DFT results

## Bi6MgO7(PO4)2 (C2)
r2SCAN shifted to the HSE06 gap results
direct absorption onset at α = 1 μm⁻¹: 4.47 eV
theoretical optical absorption onset relative to Eg: 0.27 eV
direct absorption onset at α = 10 μm⁻¹: 5.11 eV
α at 589 nm (direct transitions only): 0.00 per μm
ideal solar cell efficiency η (thickness L = 0.5 μm, direct absorption): 0.0 %

## Ba2CaMnV2F14 (C2/c)
r2SCAN+U results
E above hull: 0.0 meV per atom
density: 4.41 g/cc

## Cs5IBr4 (I4/mmm)
r2SCAN+rVV10 results
I-site Vzz: 2.24 ×10²¹ V/m²
asymmetry parameter of the electric field gradient at I: 0.00
absolute value of eQV_zz/h at the iodine nucleus: 37.2 MHz
maximum iodine nuclear quadrupole resonance (NQR) frequency: 11.2 MHz

## SrAu4Zn2Al (R-3m)
r²SCAN results
nearest-neighbour bond length d(Au–Zn): 2.60 angstrom
nearest-neighbour bond length d(Au–Al): 2.61 angstrom
nearest-neighbour bond length d(Sr–Au): 3.26 angstrom

## Sc3Pt2Ga3 (P-62m)
r²SCAN results
imaginary dielectric function ε2 (interband only) at 3 eV: 13
imaginary dielectric function ε2 (interband only) at 5 eV: 8.6

## BaCaAgZn (F-43m)
r²SCAN results
plasma energy: 4.30 eV
vF,rms: 4.86 ×10⁵ m/s
ρ·λ: 13.9 ×10⁻¹⁶ Ω m²

## YCoSn3 (Cmmm)
r²SCAN results
Y 4d orbital occupancy per atom: 2.1
Y 4d-band center vs. EF (occupied states): -2.27 eV
Co 3d orbital occupancy per atom: 8.1
Co 3d-band center vs. EF (occupied states): -1.48 eV
Sn 5s orbital occupancy per atom: 1.4
Sn 5s-band center vs. EF (occupied states): -7.75 eV

## BaMnRuAs2 (I-4m2)
r²SCAN results
reflectivity (450 nm): 39 %
reflectivity (550 nm): 39 %
reflectivity (633 nm): 42 %
reflectivity (650 nm): 43 %

## NbAuIn2 (P4/mmm)
r²SCAN results
400–700 nm absorption cross section per volume of a sphere in water in the small-particle limit: 10 μm²/μm³
700–1350 nm absorption cross section per volume of a sphere in water in the small-particle limit: 5.9 μm²/μm³

## MgV4O10 (P-1)
r2SCAN+U results
E above hull: 74 meV per atom
density: 3.09 g/cc

## Tl3Tb2SbSe6 (C2/m)
HSE06 results
remark: 4f levels left out
theoretical minimum direct band gap: 1.70 eV
theoretical band gap with SOC: 0.89 eV
theoretical minimum direct band gap with spin-orbit coupling: 1.58 eV

## Sr2Eu2SnF10 (I4/mmm)
r²SCAN results
Sr 4d partial density of states at the Fermi level per eV per Sr atom: 0.001
Eu 5d partial density of states at the Fermi level per eV per Eu atom: 0.005
Eu 4f partial density of states at the Fermi level per eV per Eu atom: 1.52
Sn 5s partial density of states at the Fermi level per eV per Sn atom: 0.00
Sn 5p partial density of states at the Fermi level per eV per Sn atom: 0.087
F 2p partial density of states at the Fermi level per eV per F atom: 0.004

## Co2SiP (P2_1/c)
r²SCAN results
Co 3d partial density of states at the Fermi level per eV per Co atom: 0.22
Si 3p partial density of states at the Fermi level per eV per Si atom: 0.073
P 3p partial density of states at the Fermi level per eV per P atom: 0.087

## CaRhAg (Imma)
r²SCAN results
stiffness matrix element C11: 165 GPa
stiffness matrix element C12: 63.2 GPa
stiffness matrix element C13: 79.9 GPa
stiffness matrix element C22: 133 GPa
stiffness matrix element C23: 83.0 GPa
stiffness matrix element C33: 130 GPa

## GeF3 (R-3)
r²SCAN results
valence-band hole effective mass within the ab plane: 5.3 m_e
hole effective mass along the c axis: 2.0 m_e

## C4H8N4O2 (P-1)
r2SCAN+SOC results
hole-band spin splitting: 0.00 meV
k-linear spin-splitting coefficient of the valence band: 0.00 eV Å
spin splitting of the conduction band: 0.00 meV
spin-splitting coefficient αCB: 0.00 eV Å

## LuTeCl (Pmmn)
r2SCAN+rVV10 shifted to the HSE06 gap results
refractive index in the long-wavelength limit: 2.39
high-frequency dielectric constant: 5.71
589 nm refractive index: 2.60
static electronic birefringence: 0.387
589 nm birefringence: 0.567
direct absorption onset at α = 1 μm⁻¹: 2.88 eV

## La6GeAs2Te3 (C2/m)
r2SCAN+rVV10 results
stiffness matrix element C11: 144 GPa
stiffness matrix element C12: 20.5 GPa
stiffness matrix element C13: 26.4 GPa
stiffness matrix element C22: 111 GPa
stiffness matrix element C23: 60.9 GPa
stiffness matrix element C33: 103 GPa

## YVMnGe2 (I-4m2)
r²SCAN results
unscreened Drude plasma energy: 2.40 eV
lowest of the three principal unscreened plasma energies: 2.28 eV
energy of the lowest plasmon mode: 16.32 eV
percentage of solar radiation absorbed by an opaque slab: 52 %
visible light transmittance of a 10 nm film: 23 %
width of the hyperbolic region: 0.00 eV

## Cs2NaAg3F12 (R-3)
r²SCAN results
cell volume per atom: 18 A^3/atom

## DyPt2In (P6_3/mmc)
r²SCAN results
mean atoms-in-molecules (AIM) basin volume for Dy: 15.7 Å^3
mean atoms-in-molecules (AIM) basin volume for Pt: 23.4 Å^3
mean atoms-in-molecules (AIM) basin volume for In: 17.8 Å^3

## La4IrPtAg2 (P2/m)
r²SCAN results
stiffness matrix element C46: 10.0 GPa

## La2Ir3CuSi4 (P-4m2)
r²SCAN results
cell volume per atom: 18 A^3/atom

## BaSrPdF6 (Aea2)
r²SCAN results
stiffness matrix element C44: 20.7 GPa
stiffness matrix element C55: 20.1 GPa
stiffness matrix element C66: 27.4 GPa